First-principles data

- Zn3Al (P4/mmm), (110) surface, 9.8 Å film: mBEEF (remark: doubtful: it includes the strain energy of another functional's geometry) γ_surf 1.09 J/m^2
- LaNiCu2 (R3m), (11-20) surface, 8.2 Å film: r2SCAN+rVV10 γ_surf 1.55 J/m^2